Computed values

compound & space group & theory & interband ε2 (3 eV) & interband ε2 (5 eV) \\
\hline
ScAuSb2 & Cm & r2SCAN & 14 & 7.2 \\
La2PbSb & Cmcm & r2SCAN+rVV10 & 13 & 9.1 \\
ZnInGa2 & P2_1/m & r2SCAN & 7.7 & 1.5 \\
Sc2MoAg & P4/mmm & r2SCAN & 14 & 7.1 \\